Calculated properties

A surface Zr atom (bonded to 6 O, and to 2 O of the adsorbate; 1.1 Å below the adsorbate-free surface's top heavy atom) beside reacted acetylacetone (enol) (split into C5H7O2 (on Zr) and H (on O)) on hydroxylated monoclinic ZrO2(-111) surface (4.5 bridging OH/nm²) (adsorption density 0.75 nm⁻²) was studied in r2SCAN ΔSCF on r2SCAN+rVV10 geometries (remark: its lab check passed, but had no case like this; other products may be lower; less sure for a transition metal in a compound), where its core-level Zr 3d5/2 binding-energy shift (relative to the substrate's own line) equals 0.45 eV, its initial-state part of the Zr 3d5/2 shift (relative to the substrate's own line) equals 0.43 eV and its final-state (screening) part of the Zr 3d5/2 shift (relative to the substrate's own line) equals 0.02 eV.
A Zr atom (bonded to 4 O) of gaseous tetraethoxozirconium (Zr(OEt)4) (isolated molecule) was studied in RPBE ΔSCF on r2SCAN+rVV10 geometries (remark: its lab check passed, but lacked some of these elements; less sure for a transition metal in a compound), where its core-level Zr 3d5/2 binding-energy shift (relative to Zr bonded to 4 Cl in gaseous ZrCl4) equals -2.55 eV.
Within PBEsol ΔSCF on r2SCAN+rVV10 geometries, a Zr atom (in Cl3Zr; bonded to 3 Cl, and to 4 N of the surface) of the adsorbed product of the step N-H* + ZrCl4 → N-ZrCl3* + HCl on β-Si3N4(0001) (6.0 NH2/nm², 6.0 NH/nm²) (adsorption density 0.67 nm⁻²) (remark: not checked against measurements; the product may have lower forms; less sure, as electrons probably drifted into a level that the hole pulls down; less sure for a transition metal in a compound) is found to have a core-level Zr 3d5/2 binding-energy shift (relative to Zr bonded to 4 Cl in gaseous ZrCl4) of -3.96 eV.
Within HSE06 ΔSCF on r2SCAN+rVV10 geometries, a Zr atom (bonded to 3 N and 5 C) of gaseous (cyclopentadienyl)tris(dimethylamido)zirconium (ZrCp(NMe2)3) (gas phase, single molecule) (remark: its lab check passed, but lacked some of these elements; less sure for a transition metal in a compound) is found to have a core-level Zr 3d5/2 binding-energy shift (relative to Zr bonded to 4 Cl in gaseous ZrCl4) of -3.95 eV.
Within r2SCAN ΔSCF on r2SCAN+rVV10 geometries, a Zr atom (in C12H33N4Zr; bonded to 4 N, and to O of the surface) of reacted Zr(NEtMe)4 (turned into C12H33N4Zr (with H from the slab, on O)) on (0001) face of low quartz (α-SiO2), terminated by geminal silanols at 9.7 per nm² (adsorption density 0.70 nm⁻²) (remark: not checked against measurements; other products may be lower; less sure for a transition metal in a compound) is found to have a core-level Zr 3d5/2 binding-energy shift (relative to Zr bonded to 4 N in gaseous Zr(NEtMe)4) of 0.56 eV, an initial-state part of the Zr 3d5/2 shift (relative to Zr bonded to 4 N in gaseous Zr(NEtMe)4) of 1.15 eV and a final-state (screening) part of the Zr 3d5/2 shift (relative to Zr bonded to 4 N in gaseous Zr(NEtMe)4) of -0.59 eV.
Within r2SCAN ΔSCF on r2SCAN+rVV10 geometries, a Zr atom (in C11H24N3Zr, which has no bond to the surface; bonded to 3 N and 5 C) of reacted ZrCp(NMe2)3 (turned into C11H24N3Zr (with H from the slab, with no bond to the surface)) on Ru(0001) with 1 ML of H in fcc sites (adsorption density 0.99 nm⁻²) (remark: not checked against measurements; other products may be lower; a charge-transfer final state, so the main line may lie higher; less sure for a transition metal in a compound) is found to have a core-level Zr 3d5/2 binding-energy shift (relative to Zr bonded to 3 N and 5 C in gaseous ZrCp(NMe2)3, after adding the adsorbate-free surface's work function) of 0.80 eV and a final-state (screening) part of the Zr 3d5/2 shift (relative to Zr bonded to 3 N and 5 C in gaseous ZrCp(NMe2)3, after adding the adsorbate-free surface's work function) of -2.02 eV.
Within HSE06 ΔSCF on r2SCAN+rVV10 geometries, a Zr atom (bonded to 4 Cl, and to 3 O of the surface) of intact adsorbed ZrCl4 on hydroxylated α-Al2O3(0001), with 15.3 bridging OH per nm² (coverage 0.73 per nm²) (remark: not checked against measurements; less sure for a transition metal in a compound) is found to have a core-level Zr 3d5/2 binding-energy shift (relative to Zr bonded to 4 Cl in gaseous ZrCl4) of -2.86 eV.
A Zr atom (bonded to 4 N, and to 3 Co of the surface) of intact adsorbed Zr(NEtMe)4 on clean Si-Co-Si trilayer-terminated CoSi2(111) (adsorption density 0.91 nm⁻²) was studied in RPBE ΔSCF on r2SCAN+rVV10 geometries (remark: not checked against measurements; less sure for a transition metal in a compound), where its core-level Zr 3d5/2 binding-energy shift (relative to Zr bonded to 4 N in gaseous Zr(NEtMe)4, after adding the adsorbate-free surface's work function) equals 0.48 eV.
Within PBEsol ΔSCF on r2SCAN+rVV10 geometries, a Zr atom (bonded to 4 N, and to N of the surface) of intact adsorbed Zr(NMe2)4 on bare TiN (100) substrate (adsorption density 0.86 nm⁻²) (remark: not checked against measurements; less sure for a transition metal in a compound) is found to have a core-level Zr 3d5/2 binding-energy shift (relative to Zr bonded to 4 N in gaseous Zr(NMe2)4, after adding the adsorbate-free surface's work function) of -1.78 eV.
A Zr atom (in C6H18N3Zr; bonded to 3 N, and to Si of the surface) of the adsorbed product of the step Si-H* + Zr(NMe2)4 → Si-Zr(NMe2)3* + HNMe2 on dimerized (100) surface of Si0.5Ge0.5 with (2×1) periodicity and one hydrogen atom adsorbed on each dimer atom (adsorption density 0.82 nm⁻²) was studied in PBEsol ΔSCF on r2SCAN+rVV10 geometries (remark: not checked against measurements; one random arrangement of the alloy; the product may have lower forms; less sure for a transition metal in a compound), where its core-level Zr 3d5/2 binding-energy shift (relative to Zr bonded to 4 N in gaseous Zr(NMe2)4) equals -0.15 eV.
Within RPBE ΔSCF on r2SCAN+rVV10 geometries, a Zr atom (bonded to 3 N and 5 C, and to O of the surface) of intact adsorbed ZrCp(NMe2)3 on Ir(111) surface with a 1/4 ML (2×2) oxygen overlayer in fcc hollow sites (adsorption density 0.98 nm⁻²) (remark: not checked against measurements; less sure for a transition metal in a compound) is found to have a core-level Zr 3d5/2 binding-energy shift (relative to Zr bonded to 3 N and 5 C in gaseous ZrCp(NMe2)3, after adding the adsorbate-free surface's work function) of 0.50 eV.
Within r2SCAN ΔSCF on r2SCAN+rVV10 geometries, a surface Zr atom (bonded to 5 N; 0.1 Å below the surface's top heavy atom; one of 13 alike) of bare ZrN (100) substrate (remark: its lab check passed, but had no case like this) is found to have a core-level Zr 3d5/2 binding-energy shift (relative to the substrate's own line) of 0.14 eV, an initial-state part of the Zr 3d5/2 shift (relative to the substrate's own line) of 0.26 eV and a final-state (screening) part of the Zr 3d5/2 shift (relative to the substrate's own line) of -0.12 eV.
Within PBEsol ΔSCF on r2SCAN+rVV10 geometries, a Zr atom (bonded to 4 N, and to 2 O of the surface) of intact adsorbed Zr(NMe2)4 on HfO2(-111) (monoclinic, hydroxylated, 2.3 terminal OH nm⁻² + 2.3 bridging OH nm⁻²) (adsorption density 0.76 nm⁻²) (remark: not checked against measurements; at best metastable, as a reacted form is lower; less sure for a transition metal in a compound) is found to have a core-level Zr 3d5/2 binding-energy shift (relative to Zr bonded to 4 N in gaseous Zr(NMe2)4) of 0.77 eV.
Within PBEsol ΔSCF on r2SCAN+rVV10 geometries, a Zr atom (bonded to 4 Cl, and to Ni of the surface) of intact adsorbed ZrCl4 on bare NiAl (110) substrate (adsorption density 1.08 nm⁻²) (remark: not checked against measurements; less sure for a transition metal in a compound) is found to have a core-level Zr 3d5/2 binding-energy shift (relative to Zr bonded to 4 Cl in gaseous ZrCl4, after adding the adsorbate-free surface's work function) of -3.74 eV.